Computed values

[r2SCAN meta-GGA] Ta₂Nb₅Ni₆ (R3̄m): states at the Fermi level = 1.02 per eV per atom
[r2SCAN meta-GGA] Au₃In₂Ge (Cmc2₁): states at the Fermi level = 0.37 per eV per atom
[r2SCAN meta-GGA] Ca5Rh2Zn5 (C2/m): states at the Fermi level = 0.50 per eV per atom
[r2SCAN meta-GGA] Y4Ir2Zn (R-3m): states at the Fermi level = 0.67 per eV per atom
[r2SCAN+rVV10] Y₆Sb₂TeSe₃ (C2/m): states at the Fermi level = 0.35 per eV per atom
[r2SCAN meta-GGA] CaAu2ZnGa (I-4m2): states at the Fermi level = 0.45 per eV per atom
[r2SCAN meta-GGA] Zr₂NiAl₃ (R3̄m): states at the Fermi level = 0.27 per eV per atom
[r2SCAN meta-GGA] La5Ni4 (C2/m): states at the Fermi level = 0.95 per eV per atom
[r2SCAN meta-GGA] SrMg2InSn2 (P-3m1): states at the Fermi level = 0.41 per eV per atom
[r2SCAN meta-GGA] HfRh₂Cu (Fm3̄m): states at the Fermi level = 0.70 per eV per atom
[r2SCAN meta-GGA] LaFeBC (P4/nmm): states at the Fermi level = 0.31 per eV per atom
[r2SCAN meta-GGA] NaBa₃Si₂₃ silicon clathrate: states at the Fermi level = 0.37 per eV per atom